According to DFT (r2SCAN), CoMnBaP<sub>2</sub> [P4/mmm] (remark: the magnetic order is undecided) has a maximum local moment m<sub>max</sub> of 3.60 μB, a J<sub>s</sub> of 0.00 T, a magnitude of the spin polarization at the Fermi level of 0.0 % and a lowest energy among non-FM spin configurations, referenced to FM of -254 meV per magnetic atom.

At the r2SCAN+U level, NiCuNaF<sub>6</sub> [R3] shows a maximum local moment m<sub>max</sub> of 1.61 μB, a J<sub>s</sub> of 0.00 T and a lowest energy among non-FM spin configurations, referenced to FM of -201.3 meV per magnetic atom.

According to DFT (r2SCAN), Fe<sub>3</sub>Sb [Pm-3m] has a maximum local moment m<sub>max</sub> of 2.90 μB, a J<sub>s</sub> of 1.72 T, a magnitude of the spin polarization at the Fermi level of 37 % and a lowest energy among non-FM spin configurations, referenced to FM of 122.5 meV per magnetic atom.

According to r2SCAN+D4, NO3 [Cmme] has a maximum local moment m<sub>max</sub> of 0.21 μB, a J<sub>s</sub> of 0.00 T and a lowest energy among non-FM spin configurations, referenced to FM of -1 meV per magnetic atom.

At the DFT (r2SCAN) level, Al<sub>2</sub>Mn<sub>2</sub>Ca [Immm] shows a maximum local moment m<sub>max</sub> of 3.89 μB, a J<sub>s</sub> of 0.00 T, a magnitude of the spin polarization at the Fermi level of 0.0 % and a lowest energy among non-FM spin configurations, referenced to FM of -114.4 meV per magnetic atom.

At the DFT (r2SCAN) level, CuAgRb<sub>2</sub>F<sub>6</sub> [P4/mmm] shows a maximum local moment m<sub>max</sub> of 0.95 μB, a J<sub>s</sub> of 0.08 T, a magnitude of the spin polarization at the Fermi level of 0.0 % and a lowest energy among non-FM spin configurations, referenced to FM of 10.7 meV per magnetic atom.

According to DFT (r2SCAN), Mn2Se2S [C2/m] has a maximum local moment m<sub>max</sub> of 4.19 μB, a J<sub>s</sub> of 0.92 T, a magnitude of the spin polarization at the Fermi level of 100 % and a lowest energy among non-FM spin configurations, referenced to FM of 20 meV per magnetic atom.

At the DFT (r2SCAN) level, Mn<sub>4</sub>Sb<sub>3</sub>As [P-6m2] shows a maximum local moment m<sub>max</sub> of 3.91 μB, a J<sub>s</sub> of 1.06 T, a magnitude of the spin polarization at the Fermi level of 8 % and a lowest energy among non-FM spin configurations, referenced to FM of 11 meV per magnetic atom.

According to DFT (r2SCAN), CoYB<sub>4</sub> [Imma] has a maximum local moment m<sub>max</sub> of 0.78 μB, a J<sub>s</sub> of 0.16 T, a magnitude of the spin polarization at the Fermi level of 34 % and a lowest energy among non-FM spin configurations, referenced to FM of 15 meV per magnetic atom.

According to r2SCAN+rVV10, TiZr<sub>2</sub>I<sub>6</sub> [P2<sub>1</sub>/m] has a maximum local moment m<sub>max</sub> of 1.14 μB and a J<sub>s</sub> of 0.00 T.

According to DFT (r2SCAN), Co<sub>2</sub>AgSeCl<sub>3</sub> [P222<sub>1</sub>] has a maximum local moment m<sub>max</sub> of 2.45 μB, a J<sub>s</sub> of 0.00 T and a lowest energy among non-FM spin configurations, referenced to FM of -49.5 meV per magnetic atom.

According to DFT (r2SCAN), NaBiCu2O4 [P4/nmm] has a maximum local moment m<sub>max</sub> of 0.49 μB, a J<sub>s</sub> of 0.00 T and a lowest energy among non-FM spin configurations, referenced to FM of -48 meV per magnetic atom.